Q: What does LC-ωPBE + transition-state theory with a kT/h prefactor give for a silicon dangling bond with two O back-bonds and one Si back-bond near the SiO₂/Si(110) interface (1.4 Å into the amorphous SiO2 from interface 1, total charge 0, reaction: Si• + H2 → Si-H + H) (remark: one path at one site in one model; the released atom ends up bonded, not free; the same calculation in HSE06 missed its lab check)?
A: The log10 of the zero-point-corrected forward rate per second (at 125 °C) is 4.4, the log10 of the zero-point-corrected forward rate per second (at 400 °C) is 8.1, the log10 of the zero-point-corrected reverse rate per second (at 125 °C) is 6.2 and the log10 of the zero-point-corrected reverse rate per second (at 400 °C) is 9.2.